Calculated properties

DFT-PBEsol gives Ni₂CuSn₄ (R3̄m) (+2% biaxial strain parallel to (0001)) a D(E) averaged from about 0.2 eV below to about 0.2 eV above EF of 0.364 states/eV per atom, a strain energy Es of 7.564 meV per atom and a mean in-plane stress (negative in compression) of 3.363 GPa.
DFT-PBEsol predicts that ThBi (R3̄m) (uniaxial strain ∥ [0001]: +2%, transverse dimensions constant) (remark: doubtful) has a strain energy Es of 4.889 meV per atom.
PET-OMAD-S (machine-learned potential) gives Ga₈P₄As₃Sb (P3m1) a ΔEf of -0.30 eV atom⁻¹.
DFT-PBEsol gives Zr₂V₂B₃ (C2/m) (+2% biaxial strain parallel to (010)) a theoretical band gap Eg of 0.00 eV.
DFT-PBEsol predicts that CsDyO₂ (R3̄m) has a net magnetic moment μ of 1.25 μ_B/atom.
AM05 predicts that TiCo₇ (P6̄m2) (remark: doubtful) has a D(E) averaged from about 0.2 eV below to about 0.2 eV above EF of 1.125 states/eV per atom, a degree of spin polarisation around EF of -60.53 % and a largest on-site spin moment of 1.506 μ_B.
DFT (r2SCAN) gives Cr₄AgZnO₈ (F4̄3m) a bulk elastic modulus of 190 GPa.
hybrid DFT (HSE06) predicts that LaRuSn (P4/nmm) (remark: without LO-TO splitting) has a highest Γ-point phonon frequency of 209 1/cm.
PET-OMat-S (machine-learned potential) predicts that Fe₆BSi₂ (P6̄2m) (+1.5% biaxial strain parallel to (0001)) has a strain energy Es of 4.716 meV per atom and a mean in-plane stress (negative in compression) of 4.774 GPa.
DFT-PBEsol gives SiO₂ (I4/m) an electron band mass of 0.45 m0. As measured, SiO2 (amorphous) has an electron mass of 0.5 m_e (film, tunnelling effective mass, thermally grown thin oxide, Fowler-Nordheim tunnelling).
HSE06+BSE gives hcp Ar (P6₃/mmc) (under an applied pressure of 2 GPa) an Eb^exc of the direct-exciton ground state of 1.792 eV, a lowest dipole-allowed exciton energy of 8.809 eV and a refractive index n at 589 nm with electron-hole interaction of 1.500. Experiment gives Ar (solid, Fm-3m) at ambient pressure an exciton binding energy of 2.1 eV (single crystal, n=1 Frenkel exciton) and a refractive index of 1.291 (at 589 nm, 20 K).
PET-OMat-S (machine-learned potential) gives PuF₃ (P6₃/mmc) (+2.4% uniaxial deformation along [112̄0]) a strain energy Es of 1.165 meV per atom and a longitudinal stress in uniaxial tension (+) or compression (−) of 1.452 GPa.
HSEsol gives Ru₂VO₆ (P4̄2₁m) a theoretical band gap Eg of 0.00 eV.
r2SCANh predicts that Pb₂S₃ (R3̄) has a theoretical smallest direct gap of 0.933 eV.
MVS predicts that NiAg₂Cu₃Sn₆ (P3m1) has a theoretical band gap Eg of 0.00 eV.
DFT (r2SCAN) predicts that Ca₂Ni₂GaSn₃ (Cm) (under an applied pressure of 0.5 GPa) has a unit cell dimension a of 10.92 Å, a b lattice parameter of 4.189 Å, a c-axis length of 7.156 Å, a ρ_calc of 6.327 g/cm^3, a ⟨dNN⟩ of 2.679 Å and an average distance from the Ni site to its 9 nearest neighbors of 2.796 Å.